Task: estimate the r2SCAN+U result for CuNi4O5 (Cmcm).
Answer: formation enthalpy -1.1 eV atom⁻¹

Q: What does r2SCAN give for Zr6TmN8 (Fm-3m)?
A: The formation enthalpy is -1.8 eV atom⁻¹.